First-principles data

Formula & Symmetry & Case & Method & Remark & Isotropic component of the ⁹¹Zr hyperfine tensor [MHz] \\
\hline
monoclinic zirconia & - & W substituting for Zr (WZr), charge +1, spin 1/2, about C1 symmetry, nucleus: Zr with 7 O at 2.05 to 2.27 Å, 3.44 Å from the atom with the most spin & DD-PBE0 on HSE06 geometries & hardly checked against measurements for such a metal; the isotropic part is numerically unsure by about 3 MHz; the isotropic part lacks core polarization & -17.1 \\
HfZrO4 & Pc & W on Hf's site next to Y on Zr's site, polar orthorhombic phase, Hf and Zr in alternate (001) planes, charge -1, spin 1, about C1 symmetry, nucleus: Zr with 7 O at 2.04 to 2.25 Å, 3.44 Å from the atom with the most spin & r²SCAN on HSE06 geometries & hardly checked against measurements for such a metal; the isotropic part is numerically unsure by about 3 MHz; the isotropic part lacks core polarization; in a test radical the isotropic part was over 25% off the all-electron value & -5.88 \\
zirconium silicate & I4$_1$/amd, No. 141 & oxygen divacancy (VO–VO), charge +1, spin 1/2, about C2v symmetry, nucleus: Zr with 6 O at 2.11 to 2.23 Å, 2.95 Å from the atom with the most spin & HSE06 hybrid DFT & hardly checked against measurements for such a metal; much of the isotropic part may be the PAW potential's error; the isotropic part is numerically unsure by about 3 MHz; the orbital term is left out, and may be large; the isotropic part lacks core polarization & 32.5 \\